Computed values

At the r2SCAN+rVV10 with HSE06 band edges level, R-3m PtCoO2(01-12) on P21/c HfO2(11-1) (remark: this method failed a lab check: a barrier's change between two metals on one substrate) shows an n-SBH of 2.61 eV and a p-SBH of 3.05 eV. At the r2SCAN with HSE06 band edges level, ErAu2 on 3C-SiC(001) (remark: this method failed its lab check; 4f levels left out) shows an n-SBH of 0.52 eV and a p-SBH of 1.71 eV. At the r2SCAN with HSE06 band edges level, a Ni2In3/InAlAs2(110) Schottky junction (remark: this method failed its lab check) shows an n-SBH of 0.77 eV and a p-SBH of 0.59 eV. At the r2SCAN+rVV10 with HSE06 band edges level, 1L MoSi2N4 contacted by W(110) (remark: this method failed a lab check: a barrier's change between two contacts, against spectra) shows an n-SBH of 0.46 eV and a p-SBH of 1.917 eV. According to r2SCAN+rVV10 with HSE06 band edges, a R-3m PtCoO2(0001) contact on Cmcm Ta3N5(001) (remark: this method failed a lab check: a barrier's change between two metals on one substrate) has an n-SBH of 0.48 eV and a p-SBH of 1.75 eV. According to r2SCAN with HSE06 band edges, an Er/AlGaN2(10-10) Schottky junction (remark: this method failed its lab check; 4f levels left out) has an n-SBH of 1.69 eV and a p-SBH of 2.49 eV. According to r2SCAN with HSE06 band edges, a V4As3/CdSe(0001) Schottky junction (remark: this method failed its lab check) has an n-SBH of -0.06 eV and a p-SBH of 1.47 eV. According to r2SCAN with hybrid band edges, amorphous Hf0.9Nd0.1O1.95 in contact with GaN (remark: a learned potential made the glass; this method failed a lab check: barrier for electrons; 4f levels left out) has an electron tunneling barrier of 1.837 eV. According to r2SCAN+rVV10 with HSE06 band edges, P63/mmc Nb4AlC3(0001) on Fm-3m RbF(100) (remark: this method failed a lab check: a barrier's change between two metals on one substrate) has an n-SBH of 1.09 eV and a p-SBH of 6.65 eV. At the r2SCAN+rVV10 with HSE06 band edges level, Pt(111) on ThO2(111) (fluorite structure) shows an n-SBH of 3.28 eV. According to r2SCAN+rVV10 with HSE06 band edges, 1L MoSi2N4 contacted by Ti(0001) (remark: this method failed a lab check: a barrier's change between two contacts, against spectra) has an n-SBH of 0.196 eV and a p-SBH of 2.181 eV. According to r2SCAN+rVV10 with HSE06 band edges, a P4/mmm TiAl(101) contact on P63/mmc ScAl3C3(0001) (remark: this method failed a lab check: a barrier's change between two metals on one substrate) has an n-SBH of 0.94 eV and a p-SBH of -0.21 eV.